DFT results

LDA predicts that SrIr3Ga2 (space group P6/mmm, #191) has a computed band gap E_g of 0.00 eV.